First-principles data

Within r²SCAN, Si: silicon with 2 Pd and 1 H added, in charge state +1, structure a65205 is found to have a relative energy (starting structure = 0) of -0.77 eV.